Within rev-vdW-DF2, COOH on Ru(0001) with 2.9 preadsorbed CH₂CHCH₂ per nm² (in-plane cell area 1.02 nm²) is found to have a nearest surface Ru distance from adsorbate O of 2.19 Å, a nearest surface Ru distance from adsorbate C of 2.02 Å, a r_max(O–C), adsorbate-internal bonds of 1.36 Å and an O–H bond distance in the adsorbate of 0.98 Å.